CH3CH* dissociation into CH3* and CH* on the Co/Si-terminated CoSi(100) surface by harmonic transition-state theory on r2SCAN+rVV10//rev-vdW-DF2 (remark: the same calculation in rev-vdW-DF2 missed its lab check on barriers; the slab's lower magnetic state isn't used) → log10 of the forward rate constant in s⁻¹ (200 °C) 0.7, log10 of the forward rate constant in s⁻¹ (300 °C) 2.9, log10 of the forward rate constant in s⁻¹ (400 °C) 4.6, log10 of the backward rate constant in s⁻¹ (300 °C, per site at unit coverages) 2.5
surface reaction Al(N(CH3)2)2(ads) + Ti(CH3)Cl3(ads) → Al(N(CH3)2)2Cl(ads) + Ti(CH3)Cl2(ads) on Al-terminated γ-TiAl(110) by harmonic transition-state theory on r2SCAN+rVV10//rev-vdW-DF2 (remark: the same calculation in rev-vdW-DF2 missed its lab check on barriers; close to its periodic image, so may depend on the cell's size; a lower minimum lies just before the saddle; the slab's lower magnetic state isn't used) → log10 of the forward rate constant in s⁻¹ (200 °C, per site at unit coverages) 6.6, log10 of the forward rate constant in s⁻¹ (300 °C, per site at unit coverages) 7.8, log10 of the forward rate constant in s⁻¹ (400 °C, per site at unit coverages) 8.6
surface reaction RuO(chd)(ads) → RuO(ads) + chd(ads) on Ru(10-11), chd: 1,3-cyclohexadiene by harmonic transition-state theory on optB88-vdW//rev-vdW-DF2 (remark: the same calculation in rev-vdW-DF2 missed its lab check on barriers; the path may rise further; only an estimate, as no saddle converged) → log10 of the forward rate constant in s⁻¹ (200 °C) 1.6, log10 of the forward rate constant in s⁻¹ (300 °C) 3.6, log10 of the forward rate constant in s⁻¹ (400 °C) 5.0, log10 of the backward rate constant in s⁻¹ (300 °C, per site at unit coverages) 3.8
the reaction cyclo[CH2CH2CHCHCH2CHCHCH]* → cyclo[CH2CHCHCHCH2CHCHCH]* + H* on Al-terminated θ-CuAl2(001) by harmonic transition-state theory on r2SCAN+rVV10//rev-vdW-DF2 (remark: the same calculation in rev-vdW-DF2 missed its lab check on barriers) → log10 of the forward rate constant in s⁻¹ (200 °C) 0.4, log10 of the forward rate constant in s⁻¹ (300 °C) 2.6, log10 of the forward rate constant in s⁻¹ (400 °C) 4.1, log10 of the backward rate constant in s⁻¹ (300 °C, per site at unit coverages) 3.8
reaction Sc(MeCp)* → Sc(cyclo[C(CH2)CHCHCHCH])* + H* on Al/Sc-terminated Al3Sc(111) by harmonic transition-state theory on rev-vdW-DF2 (remark: this method missed its lab check on barriers; the barrier may be too low, as DFT didn't follow the whole path) → log10 of the forward rate constant in s⁻¹ (200 °C) 3.6, log10 of the forward rate constant in s⁻¹ (300 °C) 5.2, log10 of the forward rate constant in s⁻¹ (400 °C) 6.4, log10 of the backward rate constant in s⁻¹ (300 °C, per site at unit coverages) 6.9
the reaction Ir(CH2CHCH)(CO)3* → Ir(CO)3* + CH2CHCH* on Ir(211) by harmonic transition-state theory on r2SCAN+rVV10//rev-vdW-DF2 (remark: the same calculation in rev-vdW-DF2 missed its lab check on barriers; the barrier may be far too high, as the path may not begin at the reactant's lowest pose; only an estimate, as no saddle converged) → log10 of the forward rate constant in s⁻¹ (200 °C) 7.2, log10 of the forward rate constant in s⁻¹ (300 °C) 8.3, log10 of the forward rate constant in s⁻¹ (400 °C) 9.1, log10 of the backward rate constant in s⁻¹ (300 °C, per site at unit coverages) -6.7
cleavage of chlorine from surface-bound Ta(CH3)Cl2, with Ta(CH3)Cl and Cl both staying adsorbed, on Al3Ta(110) terminated by aluminum by harmonic transition-state theory on optB88-vdW//rev-vdW-DF2 (remark: the same calculation in rev-vdW-DF2 missed its lab check on barriers) → log10 of the forward rate constant in s⁻¹ (200 °C) 8.3, log10 of the forward rate constant in s⁻¹ (300 °C) 9.1, log10 of the forward rate constant in s⁻¹ (400 °C) 9.8, log10 of the backward rate constant in s⁻¹ (300 °C, per site at unit coverages) 9.6
dissociation of Mo(NH2)(HF)F* into Mo(NH2)F* and HF* on Mo/N-terminated β-Mo2N(001) by harmonic transition-state theory on r2SCAN+rVV10//rev-vdW-DF2 (remark: the same calculation in rev-vdW-DF2 missed its lab check on barriers) → log10 of the forward rate constant in s⁻¹ (200 °C) 11.2, log10 of the forward rate constant in s⁻¹ (300 °C) 11.5, log10 of the forward rate constant in s⁻¹ (400 °C) 11.7, log10 of the backward rate constant in s⁻¹ (300 °C, per site at unit coverages) 11.8
decomposition of surface-bound CHCHCHO to surface-bound CHCHCO and hydrogen adatom on Cu(111) by harmonic transition-state theory on r2SCAN+rVV10//rev-vdW-DF2 (remark: the same calculation in rev-vdW-DF2 missed its lab check on barriers) → log10 of the forward rate constant in s⁻¹ (200 °C) 5.8, log10 of the forward rate constant in s⁻¹ (300 °C) 7.1, log10 of the forward rate constant in s⁻¹ (400 °C) 8.0, log10 of the backward rate constant in s⁻¹ (300 °C, per site at unit coverages) 9.4
CH3CCHCC(a) → CH3CCH(a) + C2(a) on the molybdenum (321) surface by harmonic transition-state theory on r2SCAN+rVV10//rev-vdW-DF2 (remark: the same calculation in rev-vdW-DF2 missed its lab check on barriers; the barrier may be far too high, as the path may not begin at the reactant's lowest pose) → log10 of the forward rate constant in s⁻¹ (200 °C) 6.3, log10 of the forward rate constant in s⁻¹ (300 °C) 7.4, log10 of the forward rate constant in s⁻¹ (400 °C) 8.2, log10 of the backward rate constant in s⁻¹ (300 °C, per site at unit coverages) 0.0
the reaction Ir(acac)2* → Ir(CH3C(O)CHC(CH2)O)(acac)* + H* on Al/Ir-terminated IrAl(110), acac: acetylacetonate by harmonic transition-state theory on optB88-vdW//rev-vdW-DF2 (remark: the same calculation in rev-vdW-DF2 missed its lab check on barriers) → log10 of the forward rate constant in s⁻¹ (200 °C) 9.3, log10 of the forward rate constant in s⁻¹ (300 °C) 9.9, log10 of the forward rate constant in s⁻¹ (400 °C) 10.3, log10 of the backward rate constant in s⁻¹ (300 °C, per site at unit coverages) 3.1
cleavage of hydrogen from surface-bound SiH2Cl, with SiHCl and H both staying adsorbed, on NbSi2(10-12) terminated by silicon by harmonic transition-state theory on RPBE//rev-vdW-DF2 → log10 of the forward rate constant in s⁻¹ (200 °C) 13.0, log10 of the forward rate constant in s⁻¹ (300 °C) 13.1, log10 of the forward rate constant in s⁻¹ (400 °C) 13.1, log10 of the backward rate constant in s⁻¹ (300 °C, per site at unit coverages) 8.6
reaction Hacac* → acac* + H* on Si-terminated MnP-type RhSi(011) (axes b < a < c), Hacac: acetylacetone (enol), acac: acetylacetonate by harmonic transition-state theory on r2SCAN+rVV10//rev-vdW-DF2 (remark: the same calculation in rev-vdW-DF2 missed its lab check on barriers; the barrier may be too low, as DFT didn't follow the whole path) → log10 of the forward rate constant in s⁻¹ (200 °C) 9.6, log10 of the forward rate constant in s⁻¹ (300 °C) 10.1, log10 of the forward rate constant in s⁻¹ (400 °C) 10.4, log10 of the backward rate constant in s⁻¹ (300 °C, per site at unit coverages) 5.2, log10 of the reaction probability per collision from the gas (300 °C) 0.0
cleavage of hydrogen from surface-bound Si3H8, with SiH3SiHSiH3 and H both staying adsorbed, on NiSi2(111) terminated by silicon by harmonic transition-state theory on optB88-vdW//rev-vdW-DF2 (remark: the same calculation in rev-vdW-DF2 missed its lab check on barriers) → log10 of the forward rate constant in s⁻¹ (200 °C) 7.4, log10 of the forward rate constant in s⁻¹ (300 °C) 8.3, log10 of the forward rate constant in s⁻¹ (400 °C) 8.9, log10 of the backward rate constant in s⁻¹ (300 °C, per site at unit coverages) 2.0, log10 of the reaction probability per collision from the gas (300 °C) -3.0
the reaction RhCl(CO)2* → RhCl(CO)* + CO* on Rh(111) precovered with 9.9 Si per nm², 1.01 nm² cell by harmonic transition-state theory on RPBE//rev-vdW-DF2 (remark: a pose with a barely broken bond is lower; an adsorbed state may be short-lived; it may split as it lands; may be too fast, as any rise to the separated fragments isn't counted) → log10 of the forward rate constant in s⁻¹ (200 °C) 13.0, log10 of the forward rate constant in s⁻¹ (300 °C) 13.1, log10 of the forward rate constant in s⁻¹ (400 °C) 13.1
W(OH)Cl4(a) → WCl4(a) + OH(a) on the tungsten (110) surface by harmonic transition-state theory on r2SCAN+rVV10//rev-vdW-DF2 (remark: the same calculation in rev-vdW-DF2 missed its lab check on barriers) → log10 of the forward rate constant in s⁻¹ (200 °C) 11.7, log10 of the forward rate constant in s⁻¹ (300 °C) 12.0, log10 of the forward rate constant in s⁻¹ (400 °C) 12.1, log10 of the backward rate constant in s⁻¹ (300 °C, per site at unit coverages) 5.8
reaction Co(acac)2* + H* → Co(acac)* + Hacac* on Si-terminated CoSi2(111), Hacac: acetylacetone (enol), acac: acetylacetonate by harmonic transition-state theory on rev-vdW-DF2 (remark: this method missed its lab check on barriers; a lower path, on which other bonds change too, may exist; only an estimate, as no saddle converged) → log10 of the forward rate constant in s⁻¹ (200 °C, per site at unit coverages) 3.9, log10 of the forward rate constant in s⁻¹ (300 °C, per site at unit coverages) 6.1, log10 of the forward rate constant in s⁻¹ (400 °C, per site at unit coverages) 7.5, log10 of the backward rate constant in s⁻¹ (300 °C, per site at unit coverages) 2.1
SiFCH3* → CH3* + SiF* step on the Si-terminated PtSi(011) surface, indexed with b < a < c by harmonic transition-state theory on optB88-vdW//rev-vdW-DF2 (remark: the same calculation in rev-vdW-DF2 missed its lab check on barriers) → log10 of the forward rate constant in s⁻¹ (200 °C) 0.3, log10 of the forward rate constant in s⁻¹ (300 °C) 2.4, log10 of the forward rate constant in s⁻¹ (400 °C) 3.9, log10 of the backward rate constant in s⁻¹ (300 °C, per site at unit coverages) -1.6
the reaction SiClOCH3* → CH3O* + SiCl* on Si-terminated TaSi2(10-12) by harmonic transition-state theory on r2SCAN+rVV10//rev-vdW-DF2 (remark: the same calculation in rev-vdW-DF2 missed its lab check on barriers) → log10 of the forward rate constant in s⁻¹ (200 °C) 12.2, log10 of the forward rate constant in s⁻¹ (300 °C) 12.3, log10 of the forward rate constant in s⁻¹ (400 °C) 12.4, log10 of the backward rate constant in s⁻¹ (300 °C, per site at unit coverages) 7.2
the reaction Ti(CH3)* + H* → Ti* + CH4* on N/Ti-terminated TiN(100) by harmonic transition-state theory on r2SCAN+rVV10//rev-vdW-DF2 (remark: the same calculation in rev-vdW-DF2 missed its lab check on barriers; the saddle is only one stage's, and another may be higher; a lower minimum lies just before the saddle; DFT didn't follow the whole path) → log10 of the forward rate constant in s⁻¹ (200 °C, per site at unit coverages) 8.3, log10 of the forward rate constant in s⁻¹ (300 °C, per site at unit coverages) 9.2, log10 of the forward rate constant in s⁻¹ (400 °C, per site at unit coverages) 9.9
formation of N(CH3)2* and SiI3* from SiI3N(CH3)2* on (021)-oriented C49-TiSi2 with silicon termination (axis convention a < c < b) by harmonic transition-state theory on r2SCAN+rVV10//rev-vdW-DF2 (remark: the same calculation in rev-vdW-DF2 missed its lab check on barriers; only an estimate, as no saddle converged) → log10 of the forward rate constant in s⁻¹ (200 °C) -1.6, log10 of the forward rate constant in s⁻¹ (300 °C) 0.9, log10 of the forward rate constant in s⁻¹ (400 °C) 2.7, log10 of the reaction probability per collision from the gas (300 °C) -11.3
the reaction Al(N(CH3)2)2* + CoCl2* → Al(N(CH3)2)2Cl* + CoCl* on Al/Co-terminated CoAl(110) by harmonic transition-state theory on optB88-vdW//rev-vdW-DF2 (remark: the same calculation in rev-vdW-DF2 missed its lab check on barriers; a lower minimum lies just before the saddle) → log10 of the forward rate constant in s⁻¹ (200 °C, per site at unit coverages) 8.5, log10 of the forward rate constant in s⁻¹ (300 °C, per site at unit coverages) 9.2, log10 of the forward rate constant in s⁻¹ (400 °C, per site at unit coverages) 9.8
step in which adsorbed AlH(CH3)2Cl and adsorbed NiCl react to give adsorbed Al(CH3)2Cl and adsorbed NiHCl on Al/Ni-terminated NiAl(110) by harmonic transition-state theory on rev-vdW-DF2 (remark: this method missed its lab check on barriers; only an estimate, as no saddle converged) → log10 of the forward rate constant in s⁻¹ (200 °C, per site at unit coverages) 11.9, log10 of the forward rate constant in s⁻¹ (300 °C, per site at unit coverages) 12.0, log10 of the forward rate constant in s⁻¹ (400 °C, per site at unit coverages) 12.0, log10 of the backward rate constant in s⁻¹ (300 °C, per site at unit coverages) 5.5
Hf(NH2)Cl3* dissociation into HfCl3* and NH2* on the Hf/N-terminated HfN(100) surface by harmonic transition-state theory on RPBE//rev-vdW-DF2 (remark: the program warned about an electronic state) → log10 of the forward rate constant in s⁻¹ (200 °C) -3.4, log10 of the forward rate constant in s⁻¹ (300 °C) -0.5, log10 of the forward rate constant in s⁻¹ (400 °C) 1.5, log10 of the backward rate constant in s⁻¹ (300 °C, per site at unit coverages) 10.6